DFT results

AlSb in F-43m, Zr on Al's site, charge +1
functional: r2SCAN
off-centre shift of zirconium relative to the lattice site: 0.00 angstrom